formula  symmetry  theory  polycrystalline longitudinal elastic wave velocity vl [km/s]  polycrystalline transverse sound velocity [km/s]  Debye temperature ΘD from the average sound velocity [K]
MoN3W2  Cm, no. 8  PBEsol  6.724  3.586  553.2